Computed values

Calculations on gaseous La(allyl)3 (name: tris(allyl)lanthanum) with ωB97X-D3(BJ) yield a shortest distance from the central lanthanum atom to a ligand carbon atom of 2.649 Å, a maximum centre-to-ligand La–C distance of 2.756 Å and an allyl-La-allyl angle of 114 degrees.